Simulation summary

Mg(OH)(H2O)5⁺ (aq) (octahedrally coordinated, singlet spin state) was studied in ωB97M-V/SMD//B3LYP-D4 with no outer waters, where its IAO partial charge of Mg equals 1.65 e, its mean IAO partial charge on the H₂O ligands equals 0.05 e, its net charge of the coordinated OH group in the intrinsic atomic orbital basis equals -0.90 e and its net atomic charge of the most positive H from IAO population analysis equals 0.431 e.